Computed values

At the r2SCAN ΔSCF on r2SCAN+rVV10 geometries level, a surface Ir atom (bonded to 9 Ir, and to Cl of the adsorbate; 0.1 Å above the adsorbate-free surface's top heavy atom; one of 2 alike) beside intact adsorbed HfCl4 on bare Ir(111) slab (surface coverage 0.98 nm⁻²) (remark: its lab check passed, but had no case like this) shows a core-level Ir 4f7/2 binding energy (from the Fermi level, calibrated to one measured line) of 60.57 eV, a core-level Ir 4f7/2 binding-energy shift (relative to the substrate's own line) of -0.24 eV, an initial-state part of the Ir 4f7/2 shift (relative to the substrate's own line) of -0.27 eV and a final-state (screening) part of the Ir 4f7/2 shift (relative to the substrate's own line) of 0.03 eV.